DFT results

Within r²SCAN on r²SCAN+rVV10 geometries, a surface Rh atom (bonded to 9 Rh, and to C of the adsorbate; 0.1 Å above the adsorbate-free surface's top heavy atom) beside the adsorbed product of the step RuCp2 → Ru(C5H5)* + C5H5* on uncovered (111) face of rhodium (surface coverage 1.01 nm⁻²) (remark: the product may have lower forms) is found to have a Bader charge of Rh (ground state) of 0.06 e and a Bader charge of Rh (with the core hole, counting its charge) of -0.07 e.